monoclinic HfO2, In_Hf defect, total magnetic moment 1 μB for q = 0 and 0 μB for q = -1; HISS + one-dimensional multiphonon theory with HSE06 coupling (remark: the same atoms are lower as another defect; the host also self-traps holes; from an extrapolated curve; near or past the s-wave limit, so it only shows fast capture; such values missed their lab check badly, and real capture can be far faster); direct multiphonon hole capture cross-section at 300 K, charge state -1 9.5e-13 cm²
pristine iridium (111) substrate, P atom (in PH2; bonded to 2 H, and to 2 Ir of the surface) of reacted PH3 (split into PH2 (on Ir) and H (on Ir)), adsorbate coverage of 0.98 per nm²; r2SCAN ΔSCF on r2SCAN+rVV10 geometries (remark: not checked against measurements; other products may be lower); phosphorus 2p3/2 core-electron binding energy shift (ΔCEBE) from P bonded to 3 H in gaseous PH3, after addition of the work function of the surface without adsorbate -1.54 eV; initial-state P 2p3/2 CLS vs P bonded to 3 H in PH3(g), after adding Φ of the adsorbate-free surface 2.30 eV; core-hole screening part of ΔEB(P 2p3/2) relative to P coordinated by 3 H in PH3(g), with the adsorbate-free work function Φ added -3.84 eV
MoO2 adsorbed on Mo/Si-terminated tetragonal MoSi2(110); detailed balance with unit sticking on rev-vdW-DF2 (remark: this method missed its lab check on binding energies); base-10 logarithm of the desorption rate constant in s⁻¹ at 200 °C -39.6; base-10 logarithm of the desorption rate constant in s⁻¹ at 300 °C -29.6; base-10 logarithm of the desorption rate constant in s⁻¹ at 400 °C -22.5
near-interface Si dangling-bond defect backed by one Si and two O in SiO2 on Si(110), 1.4 Å into the amorphous SiO2 from interface 1, total charge 0, reaction: Si• + NH3 → Si-NH2 + H; r2SCAN+rVV10 (remark: one path at one site in one model; the released atom ends up bonded, not free; an end point may not be fully relaxed; more than one step, with one saddle converged; not checked against measurements); ETS − EIS 0.20 eV
the gas-phase dissociative ionization e⁻ + CF3CH2I → CF3CHI⁺ + H + 2 e⁻, parent molecule: 1,1,1-trifluoro-2-iodoethane; ωB97M-V//ωB97X-D3(BJ); thermodynamic threshold energy at 0 K 13.15 eV
Ru(10-11) slab with a NH2 adsorbate layer, cell cross-section 0.93 nm^2; optB88-vdW//rev-vdW-DF2; average formation energy per adsorbate at a coverage of 15.1 nm⁻², relative to gas-phase NH3 and H2 0.02 eV
GaN (space group P6_3mc, #186), WZ, (11-22)[11-2-3] shear loading, other σij = 0; RPBE; true shear stress at a shear strain of 1.4% 1.60 GPa; true shear stress at a shear strain of 3.5% 4.00 GPa; true shear stress at a shear strain of 7% 7.93 GPa; true shear stress at a shear strain of 10.5% 11.6 GPa; true shear stress at a shear strain of 14% 14.9 GPa; true shear stress at a shear strain of 17.5% 17.6 GPa
elementary step Mo((CH3)3CN)(NH)* → Mo(NH)* + (CH3)3CN* over β-Mo2N(001) with mixed Mo/N termination; r2SCAN+rVV10//rev-vdW-DF2 (remark: the same calculation in rev-vdW-DF2 missed its lab check; the program warned about an electronic state; only an estimate, as no saddle converged); Ea from the adsorbed reactant 1.58 eV